DFT (LDA) predicts that LaGaSe2 (space group Pmc21) has an E_f of -1.4 eV atom⁻¹.

r2SCAN-L gives Si3CGe2 (space group I-4m2) an E_f of 0.3 eV atom⁻¹.